DFT results

We ran HSE06 on r2SCAN geometries on a Zn atom (bonded to 4 O; to 5 O without the defect; 2.45 Å from the defect) at an O vacancy holding one H (charge +1; as H on metal; the missing O was bonded to 3 In and 1 Zn; nearest metals In at 2.0 Å, In at 2.1 Å, Zn at 2.5 Å, In at 2.6 Å and Zn at 3.2 Å) in amorphous indium gallium zinc oxide with an atomic ratio of In:Ga:Zn = 2:1:3 (remark: such values missed their lab check; a learned potential made the glass) and found that its ⁶⁷Zn quadrupolar coupling constant C_Q is 18.4 MHz.
We ran HSE06 on r2SCAN geometries on a Zn atom (bonded to 5 O; to 4 O without the defect; 2.44 Å from the defect) at interstitial H (charge -1; as a hydroxyl; nearest metals Zn at 2.4 Å, Ga at 2.6 Å, In at 2.7 Å, In at 2.8 Å and Ga at 3.0 Å) in amorphous In-Ga-Zn oxide (In:Ga:Zn = 2:3:1) (remark: such values missed their lab check; a learned potential made the glass; it may ionize in a larger cell; metals trap two of the electrons, and in HSE06 such forms are almost never as stable as charge +1) and found that its ⁶⁷Zn quadrupolar coupling constant C_Q is -27.7 MHz.
We ran LAK on r2SCAN geometries on a Zn atom (bonded to 4 O; 3.99 Å from the defect) at interstitial H (charge +1; as a hydroxyl; nearest metals Ga at 2.4 Å, Ga at 2.5 Å, Zn at 2.6 Å, Zn at 2.7 Å and Ga at 2.9 Å) in amorphous In-Ga-Zn oxide (In:Ga:Zn = 1:3:6) (remark: such values missed their lab check; a learned potential made the glass) and found that its ⁶⁷Zn quadrupolar coupling constant C_Q is -22.7 MHz.
We ran r²SCAN on a Zn atom (bonded to 4 O; 2.62 Å from the defect) at interstitial H (charge +1; as a hydroxyl; nearest metals In at 2.6 Å, Zn at 2.6 Å, In at 2.7 Å, In at 2.7 Å and In at 3.0 Å) in a-InZnO (In:Zn = 2:1) (remark: such values missed their lab check; a learned potential made the glass; includes a lasting rearrangement of the glass) and found that its ⁶⁷Zn quadrupolar coupling constant C_Q is 40.4 MHz and its quadrupolar asymmetry is 0.41.
When a Zn atom (bonded to 4 O; 3.98 Å from the defect) at interstitial H (charge -1; as H on metal; nearest metals Zn at 1.7 Å, Zn at 1.8 Å, Zn at 2.4 Å, Zn at 3.0 Å and Zn at 3.3 Å) in a-InZnO (In:Zn = 1:3) is calculated with r²SCAN (remark: such values missed their lab check; a learned potential made the glass; it may ionize in a larger cell; usually not the lowest form at this charge), the ⁶⁷Zn quadrupolar coupling constant C_Q is -24.9 MHz and the quadrupolar asymmetry is 0.67.
We ran r²SCAN on a Zn atom (bonded to 3 O; to 4 O without the defect; 2.25 Å from the defect) at an O vacancy with one H 3.7 Å away (charge -1; as H on metal; the missing O was bonded to 2 Ga and 1 Zn; the metals nearest to the vacant site are Zn at 1.4 Å, In at 1.9 Å, Zn at 2.3 Å, Ga at 3.0 Å and Zn at 3.3 Å) in amorphous indium gallium zinc oxide with an atomic ratio of In:Ga:Zn = 1:1:2 (remark: such values missed their lab check; a learned potential made the glass; metals trap two of the electrons, and in HSE06 such forms are almost never as stable as charge +1) and found that its ⁶⁷Zn quadrupolar coupling constant C_Q is 46.3 MHz and its quadrupolar asymmetry is 0.24.
We ran HSE06 on r2SCAN geometries on a Zn atom (bonded to 4 O; to 5 O without the defect; 3.77 Å from the defect) at an O vacancy holding two H (charge 0; as two H on metals; the missing O was bonded to 1 Ga and 3 Zn; nearest metals Ga at 1.8 Å, Zn at 2.1 Å, Zn at 2.2 Å, Zn at 3.1 Å and Zn at 3.2 Å) in amorphous Ga-Zn oxide (Ga:Zn = 1:2) (remark: such values missed their lab check; a learned potential made the glass; includes a lasting rearrangement of the glass) and found that its ⁶⁷Zn quadrupolar coupling constant C_Q is -17.2 MHz.
We ran HSE06 on r2SCAN geometries on a Zn atom (bonded to 3 O; to 4 O without the defect; 1.91 Å from the defect) at an O vacancy with one H 4.6 Å away (charge +1; as H on metal; the missing O was bonded to 1 In and 3 Zn; the metals nearest to the vacant site are Zn at 1.9 Å, Zn at 2.3 Å, In at 2.6 Å, Zn at 2.9 Å and Ga at 3.2 Å) in a-InGaZnO4 cooled at a rate of 270 × 10¹² K/s (remark: such values missed their lab check; a learned potential made the glass; includes a lasting rearrangement of the glass) and found that its ⁶⁷Zn quadrupolar coupling constant C_Q is 50.8 MHz.
When a Zn atom (bonded to 4 O at 1.94 to 2.04 Å) in amorphous indium gallium zinc oxide with an atomic ratio of In:Ga:Zn = 5:1:3 (defect-free, quenched sample 6) is calculated with r2SCAN with semicore states (remark: such values missed their lab check; a learned potential made the glass), the ⁶⁷Zn quadrupolar coupling constant C_Q is 19.8 MHz.
When a Zn atom (bonded to 5 O; 3.81 Å from the defect) at an O vacancy with one H 2.2 Å away (charge -1; as H on metal; the missing O was bonded to 4 Zn; the metals nearest to the vacant site are Zn at 1.6 Å, Zn at 1.6 Å, Zn at 1.9 Å, Zn at 2.3 Å and Zn at 3.4 Å) in a-InZnO (In:Zn = 1:5) is calculated with LAK on r2SCAN geometries (remark: such values missed their lab check; a learned potential made the glass; it may ionize in a larger cell; metals trap two of the electrons, and in HSE06 such forms are almost never as stable as charge +1; the sign means little, as η is near 1), the ⁶⁷Zn quadrupolar coupling constant C_Q is -7.9 MHz.
We ran LAK on r2SCAN geometries on a Zn atom (bonded to 4 O at 1.91 to 2.08 Å) (the lower in coupling of 2 such) in amorphous Ga-Zn oxide (Ga:Zn = 1:1) (defect-free, quenched sample 8) (remark: such values missed their lab check; a learned potential made the glass) and found that its ⁶⁷Zn quadrupolar coupling constant C_Q is -21.2 MHz.
We ran r2SCAN with semicore states on a Zn atom (bonded to 4 O at 1.99 to 2.14 Å) in amorphous indium gallium zinc oxide with an atomic ratio of In:Ga:Zn = 1:2:1 (defect-free, quenched sample 5) (remark: such values missed their lab check; a learned potential made the glass) and found that its ⁶⁷Zn quadrupolar coupling constant C_Q is -24.1 MHz.
We ran r²SCAN on a Zn atom (bonded to 4 O; to 5 O without the defect; 2.27 Å from the defect) at an O vacancy (charge 0; the missing O was bonded to 2 Ga and 1 Zn; nearest metals Ga at 1.4 Å, Ga at 1.6 Å, Zn at 2.3 Å, Ga at 2.8 Å and Ga at 3.2 Å) in amorphous Ga-Zn oxide (Ga:Zn = 5:1) (remark: such values missed their lab check; a learned potential made the glass) and found that its ⁶⁷Zn quadrupolar coupling constant C_Q is 24.1 MHz and its quadrupolar asymmetry is 0.09.
When a Zn atom (bonded to 4 O; 3.30 Å from the defect) at an O vacancy with one H 2.9 Å away (charge -1; as H on metal; the missing O was bonded to 2 In, 1 Ga and 1 Zn; the metals nearest to the vacant site are Ga at 1.6 Å, In at 1.9 Å, Zn at 2.3 Å, In at 2.3 Å and Zn at 3.0 Å) in amorphous indium gallium zinc oxide with an atomic ratio of In:Ga:Zn = 2:1:1 is calculated with LAK on r2SCAN geometries (remark: such values missed their lab check; a learned potential made the glass; it may ionize in a larger cell; metals trap two of the electrons, and in HSE06 such forms are almost never as stable as charge +1), the ⁶⁷Zn quadrupolar coupling constant C_Q is 19.8 MHz.
We ran LAK on r2SCAN geometries on a Zn atom (bonded to 5 O; 2.80 Å from the defect) at an O vacancy with one H 2.1 Å away (charge -1; as H on metal; the missing O was bonded to 1 Ga and 2 Zn; the metals nearest to the vacant site are Ga at 1.4 Å, Zn at 1.7 Å, Zn at 1.7 Å, Zn at 2.9 Å and Ga at 3.2 Å) in amorphous Ga-Zn oxide (Ga:Zn = 1:5) (remark: such values missed their lab check; a learned potential made the glass; metals trap two of the electrons, and in HSE06 such forms are almost never as stable as charge +1) and found that its ⁶⁷Zn quadrupolar coupling constant C_Q is 20.6 MHz.
We ran LAK on r2SCAN geometries on a Zn atom (bonded to 4 O; 2.77 Å from the defect) at an O vacancy with one H 4.0 Å away (charge -1; as H on metal; the missing O was bonded to 2 In and 2 Zn; the metals nearest to the vacant site are Ga at 1.6 Å, In at 1.6 Å, Zn at 2.1 Å, Ga at 3.2 Å and Zn at 3.4 Å) in amorphous In-Ga-Zn oxide (In:Ga:Zn = 3:1:1) (remark: such values missed their lab check; a learned potential made the glass; it may ionize in a larger cell; metals trap two of the electrons, and in HSE06 such forms are almost never as stable as charge +1) and found that its ⁶⁷Zn quadrupolar coupling constant C_Q is 31.6 MHz.
When a Zn atom (bonded to 4 O; to 3 O without the defect; 3.70 Å from the defect) at an O vacancy holding two H (charge +2; as one H on metal and a hydroxyl; the missing O was bonded to 2 In and 1 Zn; nearest metals Zn at 1.9 Å, In at 2.0 Å, In at 2.0 Å, In at 3.2 Å and Zn at 3.9 Å) in amorphous In-Zn oxide (In:Zn = 1:2) is calculated with r²SCAN (remark: such values missed their lab check; a learned potential made the glass), the ⁶⁷Zn quadrupolar coupling constant C_Q is 42.7 MHz and the quadrupolar asymmetry is 0.09.
We ran LAK on r2SCAN geometries on a Zn atom (bonded to 4 O at 1.89 to 2.07 Å) in amorphous indium gallium zinc oxide with an atomic ratio of In:Ga:Zn = 5:1:6 (defect-free, quenched sample 7) (remark: such values missed their lab check; a learned potential made the glass) and found that its ⁶⁷Zn quadrupolar coupling constant C_Q is -17.9 MHz.
When a Zn atom (bonded to 4 O; 3.45 Å from the defect) at an O vacancy with one H 2.6 Å away (charge -1; as H on metal; the missing O was bonded to 3 Ga; the metals nearest to the vacant site are Ga at 1.4 Å, Ga at 1.6 Å, Ga at 2.2 Å, Ga at 3.4 Å and Zn at 3.4 Å) in amorphous Ga-Zn oxide (Ga:Zn = 2:1) is calculated with r²SCAN (remark: such values missed their lab check; a learned potential made the glass; metals trap two of the electrons), the ⁶⁷Zn quadrupolar coupling constant C_Q is -19.2 MHz and the quadrupolar asymmetry is 0.88.
When a Zn atom (bonded to 4 O; 3.15 Å from the defect) at interstitial H (charge -1; as H on metal; nearest metals In at 1.8 Å, Zn at 2.6 Å, In at 3.1 Å, Zn at 3.1 Å and Zn at 3.1 Å) in a-InZnO (In:Zn = 1:1) is calculated with r²SCAN (remark: such values missed their lab check; a learned potential made the glass; usually not the lowest form at this charge), the ⁶⁷Zn quadrupolar coupling constant C_Q is 22.0 MHz and the quadrupolar asymmetry is 0.53.
We ran r²SCAN on a Zn atom (bonded to 4 O; to 5 O without the defect; 2.37 Å from the defect) at an O vacancy with one H 3.8 Å away (charge -1; as H on metal; the missing O was bonded to 1 In, 1 Ga and 2 Zn; the metals nearest to the vacant site are Zn at 1.6 Å, In at 1.6 Å, Zn at 2.1 Å, Zn at 2.4 Å and Ga at 2.9 Å) in amorphous indium gallium zinc oxide with an atomic ratio of In:Ga:Zn = 1:1:4 (remark: such values missed their lab check; a learned potential made the glass; it may ionize in a larger cell; metals trap two of the electrons, and in HSE06 such forms are almost never as stable as charge +1) and found that its ⁶⁷Zn quadrupolar coupling constant C_Q is 20.3 MHz and its quadrupolar asymmetry is 0.58.
When a Zn atom (bonded to 4 O at 1.92 to 2.07 Å) in amorphous In-Ga-Zn oxide (In:Ga:Zn = 4:1:1) (defect-free, quenched sample 7) is calculated with LAK on r2SCAN geometries (remark: such values missed their lab check; a learned potential made the glass), the ⁶⁷Zn quadrupolar coupling constant C_Q is 19.8 MHz.
When a Zn atom (bonded to 5 O; 3.76 Å from the defect) at an O vacancy holding one H (charge -1; as H on metal; the missing O was bonded to 3 In and 1 Ga; nearest metals In at 1.8 Å, Ga at 1.9 Å, In at 2.4 Å, In at 2.8 Å and In at 3.4 Å) in amorphous indium gallium zinc oxide with an atomic ratio of In:Ga:Zn = 10:1:1 is calculated with LAK on r2SCAN geometries (remark: such values missed their lab check; a learned potential made the glass; it may ionize in a larger cell; metals trap two of the electrons, and in HSE06 such forms are almost never as stable as charge +1), the ⁶⁷Zn quadrupolar coupling constant C_Q is 12.2 MHz.
We ran r2SCAN with semicore states on a Zn atom (bonded to 4 O at 1.93 to 2.02 Å) (the lower in coupling of 2 such) in amorphous In-Ga-Zn oxide (In:Ga:Zn = 3:2:1) (defect-free, quenched sample 7) (remark: such values missed their lab check; a learned potential made the glass) and found that its ⁶⁷Zn quadrupolar coupling constant C_Q is 19.6 MHz.